First-principles data

When the reaction N-H* + HfCp(OMe)3 → N-Hf(C5H5)(OMe)2* + MeOH (HfCp(OMe)3 = (cyclopentadienyl)trimethoxohafnium) at a full inhibitor layer of acetic acid (bound by AcOH + NH2* → C2H3O2* + NH3; 4.3 per nm²) on amorphous Si3N4 with 4.3 NH2 and 4.3 NH per nm² (1.16 nm² cell) is calculated with ωB97M-V//r2SCAN+rVV10 (remark: not checked against measurements; its edge-sharing tetrahedra may be unusually reactive; one patch of a glass that a learned potential made; the slab has a lower form), the E_TS relative to the separated reactants is 0.38 eV, the ΔE‡ (from the adsorbed state) is 1.35 eV, the transition-state destabilization by the inhibitor (positive if raised), inhibited minus uninhibited surface at their respective best sites is 0.99 eV, the reaction energy with the products still adsorbed, referenced to the separated reactants is 0.22 eV and the ΔE, separated reactants → separated products is 0.46 eV.
We ran optB88-vdW//r2SCAN+rVV10 on the reaction SiH3(NiPr2) → SiH2(NiPr2)* + H* (SiH3(NiPr2) = (diisopropylamino)silane) at a full inhibitor layer of aniline (bound by aniline → C6H6N* + ½ H2; 5.4 per nm²), less one molecule per cell, on bare Cu(111) (1.48 nm² cell) (remark: not checked against measurements; from a constrained structure, not a true saddle) and found that its E_TS relative to the separated reactants is 1.80 eV and its ΔE‡ (from the adsorbed state) is 2.37 eV.
When the reaction O-H* + Hf(NMe2)4 → O-Hf(NMe2)3* + HNMe2 (Hf(NMe2)4 = tetrakis(dimethylamido)hafnium) at a full inhibitor layer of hexamethyldisilazane (bound by SiMe3(NHSiMe3) + H* → SiC3H9* + SiC3H11N; 2.5 per nm²), less one molecule per cell, on a-HfO2 (6.7 OH/nm²) (1.19 nm² supercell) is calculated with HSE06-D3(BJ)//r2SCAN+rVV10 (remark: not checked against measurements; from a constrained structure, not a true saddle; one patch of a glass that a learned potential made; the top may be a constrained point on the way into the layer), the E_TS relative to the separated reactants is -1.07 eV and the transition-state destabilization by the inhibitor (positive if raised), inhibited minus uninhibited surface at their respective best sites is 0.98 eV.
When the reaction O-[C4H12NSi]* + Ru(EtCp)2 → O-Ru(EtCp)* + [C4H12NSi]EtCp (Ru(EtCp)2 = bis(ethylcyclopentadienyl)ruthenium) at a full inhibitor layer of bis(dimethylamino)dimethylsilane (bound by SiMe2(NMe2)2 + H* → SiC4H12N* + C2H7N; 3.1 per nm²), less one molecule per cell, on a-Ta2O5 (4.7 OH/nm²) (1.27 nm² supercell) is calculated with ωB97M-V//r2SCAN+rVV10 (remark: not checked against measurements; from a constrained structure, not a true saddle; one patch of a glass that a learned potential made; the slab has a lower form), the E_TS relative to the separated reactants is 4.31 eV and the ΔE‡ (from the adsorbed state) is 5.16 eV.